Computed values

Compound, Functional, Remark, Result
Ba2ZrO4(001)/FeSe2(101) interface, r2SCAN+rVV10 with HSE06 band edges, -, valence band lineup (film measured from the substrate) -0.41 eV; conduction band lineup (film measured from the substrate) 2.64 eV
Pbca ZnAs(010) on P42/mnm MgF2(100), r2SCAN+rVV10 with HSE06 band edges, -, valence band lineup (film measured from the substrate) 6.47 eV; conduction band lineup (film measured from the substrate) -2.25 eV
YOF(0001)/Bi2Te3(0001) interface, r2SCAN+rVV10 with HSE06 band edges, -, valence band lineup (film measured from the substrate) -2.27 eV; conduction band lineup (film measured from the substrate) 4.30 eV
P63/m PrBr3(10-10) on F-43m InSb(111)A, r2SCAN+rVV10 with HSE06 band edges, 4f levels left out, valence band lineup (film measured from the substrate) -3.71 eV; conduction band lineup (film measured from the substrate) 0.54 eV
tetragonal BaTiO3(100)/SnF3(100) interface, r2SCAN+rVV10 with HSE06 band edges, -, valence band lineup (film measured from the substrate) -0.89 eV; conduction band lineup (film measured from the substrate) -1.57 eV
R3m BaTiO3(11-20) on P63/mmc CuScO2(11-22), r2SCAN+rVV10 with HSE06 band edges, -, valence band lineup (film measured from the substrate) -2.39 eV; conduction band lineup (film measured from the substrate) -2.38 eV
HfS2(0001)/CuCl(111)A interface, r2SCAN+rVV10 with HSE06 band edges, -, valence band lineup (film measured from the substrate) -0.78 eV; conduction band lineup (film measured from the substrate) -1.30 eV
Pnnm FeSe2(001) on I-42m Zr3GeO8(101), r2SCAN+rVV10 with HSE06 band edges, -, valence band lineup (film measured from the substrate) 2.24 eV; conduction band lineup (film measured from the substrate) -1.92 eV
CoAl2O4(111)/trigonal GeO2(10-10) interface, r2SCAN+rVV10 with HSE06 band edges, -, valence band lineup (film measured from the substrate) 2.26 eV; conduction band lineup (film measured from the substrate) 1.92 eV
Bi2Te3(0001)/SrTiO3(110) interface, r2SCAN+rVV10 with HSE06 band edges, -, valence band lineup (film measured from the substrate) 1.83 eV; conduction band lineup (film measured from the substrate) -1.42 eV
"Ga2AsP(001) [zincblende (100)]/CuCl(100) interface, coincidence cell 2", r2SCAN+rVV10 with HSE06 band edges, not checked against measurements, valence band lineup (film measured from the substrate) 0.11 eV
FeSe2(101)/ZnGa2Te4(100) interface, r2SCAN+rVV10 with HSE06 band edges, -, valence band lineup (film measured from the substrate) 0.58 eV; conduction band lineup (film measured from the substrate) 0.60 eV